Formula, Symmetry, Functional, n_HSE06, HSE06 birefringence
sulvanite Cu3NbS4, P-43m, "HSE06, on the structure from r2SCAN+rVV10, of the electrons alone, at long wavelengths", 2.374, 0.000